{"formula": "Mo2N(001) slab (β phase, Mo/N termination) with Mo(NH2)(PF3) adsorbed", "xc": "rev-vdW-DF2", "remark": "some starts fell apart, so it may be short-lived", "maximum F-P bond length within the adsorbate [Å]": 1.71, "intramolecular Mo–N bond length of the adsorbed species [Å]": 2.13, "intramolecular N–H bond length of the adsorbed species [Å]": 1.02}